compound	system	method	remark	total energy difference with respect to the Pca2_1 ferroelectric film [meV per formula unit]
ZrO2 (T phase, P42/nmc symmetry)	epitaxially strained to the (011) plane of the polar phase at +2% biaxial strain, in its own lowest-energy orientation	PBEsol	the same calculation in r2SCAN+rVV10 missed its lab check	40.6
polar orthorhombic (Pca21) HfO2 with uncompensated vacancies on 1.56% of the O sites	clamped to the polar phase's (001) plane at 0% biaxial strain, in its own lowest orientation, Hf32O63 cell	PBEsol	not checked against measurements	0.0
t-phase HfO2 (P42/nmc) with 6.25% Gd (cation-site basis) and 1.56% compensating O vacancies (O-site basis)	polar-phase (111) in-plane lattice, ε_∥ = +1%, this phase in its lowest-energy epitaxial orientation, single quasirandom Hf30Gd2O63 supercell	r²SCAN	the same calculation in r2SCAN+rVV10 missed its lab check; the tetragonal cell is distorted, and is tetragonal only on average	28.6
La+Nb co-substituted HfO2 with the tetragonal P42/nmc structure (cation-site fractions: 6.25% La, 6.25% Nb)	polar-phase (001) in-plane lattice, ε_∥ = 0%, this phase in its lowest-energy epitaxial orientation, single quasirandom Hf28La2Nb2O64 supercell	PBEsol	the same calculation in r2SCAN+rVV10 missed its lab check; the tetragonal cell is distorted, and is tetragonal only on average	38.7
Mg-doped monoclinic Hf0.5Zr0.5O2 (P21/c) with Mg on 6.25% of cation sites and charge-compensating vacancies on 3.12% of O sites	polar-phase (001) in-plane lattice, ε_∥ = +2%, this phase in its lowest-energy epitaxial orientation, single quasirandom Hf15Zr15Mg2O62 supercell	r2SCAN+rVV10	not checked against measurements	-72.7
t-phase ZrO2 (P42/nmc) with 6.25% Er (cation-site basis) and 1.56% compensating O vacancies (O-site basis)	polar-phase (001) in-plane lattice, ε_∥ = 0%, this phase in its lowest-energy epitaxial orientation, single quasirandom Zr30Er2O63 supercell	r²SCAN	the same calculation in r2SCAN+rVV10 missed its lab check	13.1
cerium-doped ZrO2, antipolar orthorhombic phase (Pbca), dopant concentration 12.5% of cation sites	polar-phase (001) in-plane lattice, ε_∥ = 0%, this phase in its lowest-energy epitaxial orientation, single quasirandom Zr28Ce4O64 supercell	LDA	not checked against measurements	-3.0
t-phase Hf0.5Zr0.5O2 (P42/nmc) with 6.25% Lu (cation-site basis) and 1.56% compensating O vacancies (O-site basis)	polar-phase (001) in-plane lattice, ε_∥ = -2%, this phase in its lowest-energy epitaxial orientation, single quasirandom Hf15Zr15Lu2O63 supercell	PBEsol	the same calculation in r2SCAN+rVV10 missed its lab check	13.0
polar orthorhombic (Pca21) HfO2 with Ce on 12.5% of the cation sites	clamped to the polar phase's (111) plane at -2% biaxial strain, in its own lowest orientation, one quasi-random Hf28Ce4O64 cell	PBEsol	not checked against measurements	-0.4
antipolar orthorhombic (Pbca) Hf0.5Zr0.5O2	clamped to the polar phase's (011) plane at -1% biaxial strain, in its own lowest orientation, one quasi-random Hf16Zr16O64 cell	HSE06 on r2SCAN+rVV10 geometries	not checked against measurements	-13.9
antipolar orthorhombic (Pbca) Hf0.5Zr0.5O2 with Zn on 3.12% of the cation sites and compensating vacancies on 1.56% of the O sites	clamped to the polar phase's (111) plane at +2% biaxial strain, in its own lowest orientation, one quasi-random Zr16Hf15ZnO63 cell	r²SCAN	not checked against measurements	5.8
t-phase ZrO2 (P42/nmc) with 3.12% Zn (cation-site basis) and 1.56% compensating O vacancies (O-site basis)	polar-phase (111) in-plane lattice, ε_∥ = +2%, this phase in its lowest-energy epitaxial orientation, single quasirandom Zr31ZnO63 supercell	r²SCAN	the same calculation in r2SCAN+rVV10 missed its lab check; the tetragonal cell is distorted, and is tetragonal only on average	0.6